Crystal; Space group; Case; Theory; Remark; Result
YGaAl₄N₆; #8; -; PET-OMAD-S+D3(BJ) (machine-learned potential); -; "shear modulus (Hill average) 67.36 GPa; Young's modulus (Hill average) 179.4 GPa; Poisson's ratio (Hill average) 0.331; longitudinal speed of sound in a polycrystal 7.951 km/s; transverse speed of sound in a polycrystal 3.994 km/s; elastic Debye temperature 591.0 K"
K₂ZrMoO₆; #123; -; DFT-r2SCAN; -; density of states within about 0.2 eV of the Fermi level 0.105 states/eV per atom
BaSrP4O12; P2/m; +1.5% shear strain between [100] and [010]; optB88-vdW; -; "energy relative to the unstrained cell 0.960 meV/atom; shear stress 1.754 GPa"
In₆As₅Sb; #156; -; DFT (LDA); -; volume 28.7 Å³ per atom
SrSnCrNbO6; F-43m; -; DFT-PBEsol; not the ground state; computed band gap 0.56 eV
Zn₂SSe; #156; (0001)-plane biaxial strain: +1%; SevenNet-l3i5 (machine-learned potential); -; volume 22.3 Å³ per atom
ZrSe₂; -; free-standing 2D crystal, lattice parameters set to TiSe₂ values; DFT-r2SCAN; -; density of states within about 0.2 eV of the Fermi level 0.244 states/eV per atom
CaCdPF; #129; -; PET-MAD-S 1.6 (machine-learned potential); without LO-TO splitting; top optical phonon 338 cm⁻¹